First-principles data

compound; symmetry; case; method; remark; substitution energy E_sub [eV]
WTaS₂Se₂; P3m1, no. 156; substitutional Cl impurity at the S site (next to 3 W), substituted fraction x = 1/8; rev-vdW-DF2; -; 0.83
ScAl5N6; C2/m; C substituting for N (site 2 of 2), 1 in 18; r²SCAN; -; 4.58
Ni₄GeSi₃; R3, no. 146; substitutional Pb impurity at the Ge site, substituted fraction x = 1/4; r²SCAN; -; 2.14
LuSc2N3; C2/m; Ba substituting for Lu, 1 in 5; GGA-PBEsol; doubtful: it includes the strain energy of another functional's geometry; 7.04
Zr₂HfCN₂; P3m1, no. 156; substitutional Ti impurity at the Hf site, substituted fraction x = 1/4; GGA-PBE; -; 0.47
GeSi2; Cm; Ga substituting for Ge (site 4 of 4), 1 in 12; PET-OMat-S (machine-learned potential); -; 0.30
willemite-II Si₃N₄; I4̄3d, no. 220; substitutional Bi impurity at the Si site, substituted fraction x = 1/12; RPBE; doubtful: it includes the strain energy of another functional's geometry; 7.06
pyrite-type NiS₂; Pa3̄, no. 205; substitutional Sn impurity at the Ni site, substituted fraction x = 1/8; revTPSS; doubtful: it includes the strain energy of another functional's geometry; 1.12
orthorhombic HfPbO₃; Pbam, no. 55; substitutional In impurity at the Pb site (4-fold site), substituted fraction x = 1/8; GGA-PBE; doubtful: it includes the strain energy of another functional's geometry; 0.92
tantalum niobium nitride TaNb₂N₃; P6̄m2, no. 187; substitutional P impurity at the N site (next to 6 Nb), substituted fraction x = 1/12; SevenNet-0 (machine-learned potential); -; 2.63
Pt-Cu-Al compound PtCuAl₃; P3m1, no. 156; substitutional Ag impurity at the Pt site, +2% biaxial strain in the (0001) plane, 1/9 doping; r²SCAN; -; 2.95
4H-ZnS; -; substitutional Au impurity at the Zn site (site 1 of 2), substituted fraction x = 1/16; PBEsol+D3(BJ); doubtful: it includes the strain energy of another functional's geometry; 2.72
Li2Mg3As2Se; P4/mmm; Bi substituting for Se, 1 in 4; GGA-PBEsol; -; 3.32
sodium yttrium fluoride NaYF₄; R3̄m, no. 166; substitutional Ti impurity at the Y site, substituted fraction x = 1/4; DFT-LDA; -; 3.98
Sc2AlInN4; P2/m; Sn substituting for Al, 1 in 4; GGA-PBEsol; -; 3.54
Sc3In2N5; Immm; Al substituting for Sc (site 1 of 2), 1 in 9; GGA-PBEsol; doubtful: it includes the strain energy of another functional's geometry; 2.32